First-principles data

Calculations on Sc_Ca in Ca2MgPd3Sb4 (P-4m2, tetragonal) (1-in-8 replacement) with SG4 (remark: doubtful: it includes the strain energy of another functional's geometry) yield a substitution energy E_sub of 0.80 eV.
Calculations on Al_As (site 2 of 2) in Sc8As3Se4 (C2/m, monoclinic) (1-in-6 replacement) with DFT-HSE06 (remark: doubtful: it includes the strain energy of another functional's geometry) yield a substitution energy E_sub of 3.16 eV.
With rVV10, we obtain for Pd_Bi (site 2 of 2) in SrBi2O4 (C2/m, monoclinic) (1-in-8 replacement) a substitution energy E_sub of 2.60 eV.
Calculations on As_Se in MgHg3Se2Te2 (Cmm2, orthorhombic) (1-in-8 replacement) with DFT (LDA) (remark: doubtful: it includes the strain energy of another functional's geometry) yield a substitution energy E_sub of 1.32 eV.
With r²SCAN+rVV10, we obtain for Hf substituting for Y in YAG (Y3Al5O12) (Ia-3d) (1 in 12) a substitution energy E_sub of 2.65 eV.
With MACE-MPA-0 (machine-learned potential), we obtain for Pt_Co in PuCo2Si2 (Fmmm, orthorhombic) (1-in-12 replacement) a substitution energy E_sub of -0.75 eV.
With rVV10, we obtain for P_Te (site 3 of 3) in SnPt3S5Te3 (P1, triclinic) (1-in-6 replacement) a substitution energy E_sub of 0.51 eV.
Calculations on Eu_Sr in SrPtCu4 (P-6m2, hexagonal) (1-in-6 replacement) with DFT-r2SCAN yield a substitution energy E_sub of -0.38 eV.
With WC, we obtain for Ag_Hg (site 1 of 2) in LiHg2AlSe4 (I-4, tetragonal) (1-in-10 replacement) (remark: doubtful: it includes the strain energy of another functional's geometry) a substitution energy E_sub of 1.30 eV.
With DFT (LDA), we obtain for N_S (site 3 of 4) in TiSn3S8 (P-3m1, trigonal) (1-in-24 replacement) (remark: doubtful: it includes the strain energy of another functional's geometry) a substitution energy E_sub of 2.41 eV.
With r²SCAN+SOC, we obtain for Hf substituting for Cu in Cu2Al3 (P-3m1) (1 in 12) (remark: doubtful) a substitution energy E_sub of 1.96 eV.
With DFT-r2SCAN, we obtain for Al_Sn in Sn2GeTe4 (P-1, triclinic) (1-in-10 replacement) a substitution energy E_sub of -0.42 eV.